r2SCAN meta-GGA run on amorphous In-Zn oxide (In:Zn = 1:3), Zn atom (bonded to 4 O; 2.67 Å from the defect) at interstitial H (charge -1; as H on metal; nearest metals Zn at 1.6 Å, Zn at 1.7 Å, Zn at 2.7 Å, In at 2.9 Å and Zn at 3.2 Å) (remark: not checked against measurements; a learned potential made the glass; usually not the lowest form at this charge; includes a lasting rearrangement of the glass; without the cell's charged background, about 0.2 eV higher per unit of positive charge; with the core hole its sign may differ) finished: Zn 1s binding energy shift in the initial-state approximation, relative to the Zn mean in the pristine film = -0.55 eV, change in the atom's initial-state Zn 1s binding energy on introducing the defect = -0.02 eV
r2SCAN meta-GGA run on a-Ga-Zn-O (cation ratio Ga:Zn = 1:2), Zn atom (with a share of the trapped electrons; neighbours O at 1.96 and 2.01 Å; nearest metal Zn at 2.45 Å; 1.54 Å from the defect) at an O vacancy with one H 3.9 Å away (charge -1; as H on metal; the missing O was bonded to 1 Ga and 3 Zn; the metals nearest to the vacant site are Zn at 1.5 Å, Zn at 1.6 Å, Zn at 1.8 Å, Zn at 2.0 Å and Zn at 3.3 Å) (remark: not checked against measurements; a learned potential made the glass; metals trap two of the electrons, and in HSE06 such forms are almost never as stable as charge +1; without the cell's charged background, about 0.2 eV higher per unit of positive charge; with the core hole its sign may differ) finished: Zn 1s binding energy shift in the initial-state approximation, relative to the Zn mean in the pristine film = 1.30 eV, change in the atom's initial-state Zn 1s binding energy on introducing the defect = 1.04 eV
r2SCAN meta-GGA run on a-Ga-Zn-O (cation ratio Ga:Zn = 2:1), Zn atom (bonded to 4 O; 3.56 Å from the defect) at an O vacancy (charge 0; the missing O was bonded to 2 Ga and 1 Zn; nearest metals Ga at 1.2 Å, Ga at 1.5 Å, Zn at 2.7 Å, Ga at 3.5 Å and Zn at 3.6 Å) (remark: not checked against measurements; a learned potential made the glass; includes a lasting rearrangement of the glass; with the core hole its sign may differ) finished: Zn 1s binding energy shift in the initial-state approximation, relative to the Zn mean in the pristine film = -0.10 eV, change in the atom's initial-state Zn 1s binding energy on introducing the defect = 0.28 eV
r2SCAN meta-GGA run on a-Ga-Zn-O (cation ratio Ga:Zn = 1:5), Zn atom (bonded to 4 O; 3.64 Å from the defect) at interstitial H (charge -1; as H on metal; nearest metals Zn at 1.6 Å, Zn at 1.8 Å, Zn at 3.0 Å, Zn at 3.0 Å and Zn at 3.2 Å) (remark: not checked against measurements; a learned potential made the glass; usually not the lowest form at this charge; without the cell's charged background, about 0.2 eV higher per unit of positive charge; with the core hole its sign may differ) finished: Zn 1s binding energy shift in the initial-state approximation, relative to the Zn mean in the pristine film = -0.12 eV, change in the atom's initial-state Zn 1s binding energy on introducing the defect = -0.14 eV
r2SCAN meta-GGA run on a-In-Zn-O (cation ratio In:Zn = 1:5), Zn atom (bonded to 4 O; 3.93 Å from the defect) at an O vacancy holding two H (charge +2; as one H on metal and a hydroxyl; the missing O was bonded to 2 In and 2 Zn; nearest metals Zn at 1.9 Å, Zn at 1.9 Å, In at 2.6 Å, In at 2.9 Å and Zn at 3.3 Å) (remark: not checked against measurements; a learned potential made the glass; without the cell's charged background, about 0.2 eV higher per unit of positive charge; with the core hole its sign may differ) finished: Zn 1s binding energy shift in the initial-state approximation, relative to the Zn mean in the pristine film = 0.02 eV, change in the atom's initial-state Zn 1s binding energy on introducing the defect = -0.10 eV
r2SCAN meta-GGA run on amorphous InGaZnO4 generated with a cooling rate of 270 K/ps, Zn atom (bonded to 4 O; 3.95 Å from the defect) at an O vacancy with one H 4.0 Å away (charge -1; as H on metal; the missing O was bonded to 2 In and 1 Ga; the metals nearest to the vacant site are Zn at 1.7 Å, In at 2.0 Å, In at 2.5 Å, Zn at 3.0 Å and Ga at 3.5 Å) (remark: not checked against measurements; a learned potential made the glass; it may ionize in a larger cell; metals trap two of the electrons, and in HSE06 such forms are almost never as stable as charge +1; without the cell's charged background, about 0.2 eV higher per unit of positive charge; with the core hole its sign may differ) finished: Zn 1s binding energy shift in the initial-state approximation, relative to the Zn mean in the pristine film = 0.43 eV, change in the atom's initial-state Zn 1s binding energy on introducing the defect = 0.25 eV